{"compound": "N substituting for O near the interface of Al₂O₃ on Al₀.₂₅Ga₀.₇₅N(0001)", "system": "Al₀.₂₅Ga₀.₇₅N(0001)/a-Al₂O₃, Ga face, interface 1, 4.7 Å into a-Al₂O₃, site coordinated by 3 Al", "method": "TASK", "remark": "one site in one model; the glass itself may hold the carrier; the same calculation in HSE06 missed its lab check", "trap energy E_T − E_V for the 0/-1 transition, with respect to the Al₀.₂₅Ga₀.₇₅N valence band [eV]": 0.67}